| compound | symmetry | observed | method | Eg (QSGW with vertex corrections) [eV] | vertex-corrected QSGW direct band gap [eV] |
|---|---|---|---|---|---|
| Zr3NS4O17F5 | P1 | - | QSGW with the vertex | 6.69 | 6.73 |
| CsAu | Fm-3m | CsAu (CsCl type, Pm-3m): optical gap = 2.6 eV (298 K) | QSGW with the vertex | 4.38 | 4.38 |